Simulation summary

At the r²SCAN+D3(BJ) level, an ultrathin sheet of C$_{3}$NH$_{5}$Br [P$\bar{1}$, #2] (layer count 1) (remark: doubtful) shows a mean electron effective mass of 2.20 m_e.

At the rev-vdW-DF2 level, Bi$_{6}$SeS$_{5}$Te$_{3}$ [Cm, #8] shows a mean electron effective mass of 0.20 m_e.

According to r²SCAN+D3(BJ)-ATM, Na$_{2}$PtS$_{2}$ [Immm, #71] (remark: doubtful) has a mean electron effective mass of 0.42 m_e.

According to PBEsol, BaSrMg$_{4}$Ti$_{4}$O$_{14}$ [Cm, #8] (remark: doubtful) has a mean electron effective mass of 1.16 m_e.

At the r²SCAN+rVV10 level, Au$_{2}$FeCoF$_{12}$ [P$\bar{1}$, #2] (remark: doubtful) shows a mean electron effective mass of 2.47 m_e.

At the r²SCAN+D3(BJ) level, an ultrathin sheet of ZrBrCl [R3m, #160] (3-layer-thick film) shows a mean electron effective mass of 0.87 m_e.

At the r2SCAN level, YLuS$_{3}$ [Cmcm, #63] shows a mean electron effective mass of 0.56 m_e.

According to HISS+SOC, CdGaSbSe [R3m] has a mean electron effective mass of 0.08 m_e.

At the r2SCAN level, Na6AsBi [P-6m2] shows a mean electron effective mass of 0.06 m_e.

At the r²SCAN+SOC level, Ba$_{4}$CaF$_{10}$ [I4/m, #87] shows a mean electron effective mass of 0.53 m_e.

According to revTPSS, Rb$_{2}$NaMnH$_{6}$ [P$\bar{3}$m1, #164] has a mean electron effective mass of 1.91 m_e.

At the HSE06+D3(BJ) level, Al$_{3}$GaS$_{4}$I$_{4}$ [Cm, #8] shows a mean electron effective mass of 0.45 m_e.

At the rev-vdW-DF2 level, a sheet of WMo2Se4Te2 [Cm] (1 layer) (remark: doubtful) shows a mean electron effective mass of 0.60 m_e.

According to PBEsol, RbPt2Se2S [C2/m] has a mean electron effective mass of 0.38 m_e.

In experiments on CuI (F-43m), the electron mass is 0.33 m_e (from emission band temperature shift, exciton-electron collision emission). At the r²SCAN+D3(BJ) level, β-CuI [P$\bar{3}$m1, #164] shows a mean electron effective mass of 0.24 m_e.

According to rev-vdW-DF2, an ultrathin sheet of Sn$_{5}$S$_{2}$Se$_{8}$ [C2/m, #12] (2-layer-thick film) (remark: doubtful) has a mean electron effective mass of 0.33 m_e.

According to r2SCAN, SrY$_{2}$O$_{4}$ [Fd$\bar{3}$m, #227] has a mean electron effective mass of 0.46 m_e.

According to r2SCAN, La$_{3}$Al$_{3}$Ga$_{2}$SnO$_{14}$ [P321, #150] has a mean electron effective mass of 0.49 m_e.

At the PBEsol level, Cd3Zn3Te2S2Se2 [Cm] (remark: doubtful: the gap is so narrow that the bands may be inverted) shows a mean electron effective mass of 0.07 m_e.

According to r2SCAN, Al$_{4}$TeS$_{3}$Se$_{2}$ [Cm, #8] has a mean electron effective mass of 0.41 m_e.

At the HSE06 level, Li$_{2}$MgZrSe$_{2}$S$_{2}$ [P2/m, #10] shows a mean electron effective mass of 0.37 m_e.

At the HSE06+D3 level, a sheet of LaH2I [R-3m] (2 layers) shows a mean electron effective mass of 1.05 m_e.

According to PBEsol, Ag$_{2}$AuVSe$_{4}$ [P$\bar{4}$2m, #111] (remark: doubtful) has a mean electron effective mass of 3.70 m_e.

According to vdW-DF-cx, K$_{3}$HSe$_{2}$O$_{8}$ [C2/m, #12] has a mean electron effective mass of 0.64 m_e.